Task: estimate the LDA on r2SCAN+rVV10 geometries result for a freestanding Hf0.5Zr0.5O2 membrane with (010) faces and 6 cation layers, derived from the antipolar orthorhombic Pbca polymorph (indexed on a 10.0 × 5.2 × 5.1 Å cell, Hf and Zr in alternate planes, in-plane lattice relaxed, with areas as cut, bare) (remark: not checked against measurements).
Answer: surface energy (mean of both faces) 1.9 J/m2, energy relative to the bulk monoclinic (P21/c) phase 540.9 meV per cation, energy of the crystal that it was cut from relative to the bulk monoclinic (P21/c) phase 26.8 meV per cation and magnitude of the difference between its faces' vacuum levels 0.76 eV

Q: What does one-shot HSE06 on r2SCAN+rVV10 orbitals and geometries give for a slab model of the orthorhombic Pca21 ZrO2 (011) surface (free-standing, 8 cation layers) (polar axis ∥ c, biaxial strain ε = -3%, 1 × (OH⁻ on the +P face, H⁺ on the −P face) added per 36 Å² surface cell) (remark: not checked against measurements; it may have no barrier to the lower form; only metastable)?
A: The surface energy (mean of both faces, relative to the equally strained crystal and free H2O at 0 K) is 1.0 J/m2 and the energy relative to the bulk monoclinic (P21/c) phase without strain and free H2O at 0 K is 403.8 meV per cation.